Simulation summary

PBE+D3 predicts that the orthorhombic AlIn$_2$As$_2$Sb (100) surface [Imm2] (4.4 Å slab) has an EA of 3.7 eV. PBE gives MnFeTi4O8 [F-43m] (remark: doubtful) a near-Fermi-level density of states (DOS, window half-width ≈ 0.4 eV) of 0.580 states/eV per atom, a spin polarization around the Fermi energy of -57.66 % and a max. atomic spin moment m$_s$ of 4.239 μB. MEAM (force field) gives the tetragonal Pd$_5$Ti$_3$ (110) surface [P4/mmm] (7.0 Å slab) a surface energy per unit area of 2.1 J m-2. PBE+D3(BJ) predicts that a 2D sheet of monoclinic ordered SnS$_{0.5}$Se$_{1.5}$ [Pm] (2-layer stack) has a calculated min. direct gap of 0.849 eV. MACE-MPA-0 (machine-learned potential) predicts that Al$_{V}$ in hexagonal VN [P6$_3$/mmc] (1 out of 18) has a substitution energy of 0.0 eV. HSE06@PBE predicts that the (11-20) surface of GaAlBAs3 [P3m1] (7.7 Å film) has a calculated band gap of 1.4 eV. PBEsol gives C$_{N}$ (next to 1 Ge and 2 Si) in tetragonal ordered Ge$_{0.5}$Si$_{2.5}$N$_4$ [I$\bar{4}$] (1 out of 16) a M$_{tot}$ per cell of 0.999 μB and a max. atomic spin moment m$_s$ of 0.347 μB. WC predicts that the tetragonal NiPdGe (001) surface [P4/nmm] (6.3 Å slab) (remark: doubtful: it includes the strain energy of another functional's geometry) has a surface energy per unit area of 1.4 J m-2. Experiment gives bulk ZnO (wurtzite, P63mc) a band gap of 3.2 eV. HSE06@PBE gives the (001) surface of rock-salt ZnO [Fm-3m] (10.8 Å film) a calculated min. direct gap of 3.440 eV. SevenNet-l3i5 (machine-learned potential) gives Ga5N2PSbAs [Cm] a bulk modulus K of 64 GPa. PBE gives O$_{N}$ in hexagonal WHfN$_2$ [P$\bar{6}$m2] (1 out of 18) a substitution energy of -0.2 eV. SevenNet-0+D3(BJ) (machine-learned potential) gives a 2D sheet of monoclinic Sb$_4$SSe$_3$Te$_2$ [Cm] (2-layer stack) a cleavage energy E$_{cl}$ of 0.4 J m-2. revPBE+D3(BJ) gives β-GaS [P6$_3$/mmc] a m$_e$* of 0.59 m_0. PBE gives rhombohedral BiAu$_3$Ag$_2$ [R32] a cell volume per atom of 20 Å³/atom. PBEsol predicts that a (110)-oriented film of ordered Sc$_{0.5}$In$_{0.5}$N (film thickness ~9 Å, {100}-oriented with respect to the parent cubic axes) has an EA of 3.8 eV. PET-OMat-S (machine-learned potential) predicts that Mg3ZnCd2Te6 [P31m] has a transverse elastic wave velocity in the polycrystal of 1.729 km s⁻¹ and a θ$_D$ from elastic constants of 177.7 K.